Computed values

PBEsol gives ordered Mg₀.₂Zn₀.₈Se₀.₂Te₀.₃S₀.₅ in Pm an avg. distance from Te to its 4 NNs of 2.594 Å and an avg. distance from S to its 4 NNs of 2.392 Å.